Calculated properties

ThPt (Cmcm, #63) was studied in r2SCAN meta-GGA, where its volume per atom equals 25 Å³/atom. phenacite-type germanium nitride was studied in DFT (PBE), where its formation energy from the elements equals -0.1 eV per atom. As measured, Ge3N4 (phase not stated) has a formation enthalpy of -15.1 kcal/mol (298 K). Within DFT (PBEsol), ScMoC2 (P63/mmc) is found to have a volume per atom of 11 Å³/atom. MgFeO3 (R-3) (+2% uniaxial strain along [0001], other dimensions held) was studied in DFT (PBEsol), where its DOS near E_F (about ±0.2 eV) equals 0.571 states/eV per atom, its degree of spin polarisation around E_F equals -100 %, its maximum spin magnetic moment on a single atom equals 1.593 μB, its ΔE vs. the undeformed cell equals 3.088 meV per atom and its applied uniaxial stress (σ > 0 for tension) equals 5.116 GPa.